Simulation summary

BeWO4 (F-43m) by r2SCAN => net moment 0.00 μB/atom
Cu<sub>2</sub>CdO<sub>2</sub> (No. 116) by r²SCAN+rVV10 => volume 14.0 Å³/atom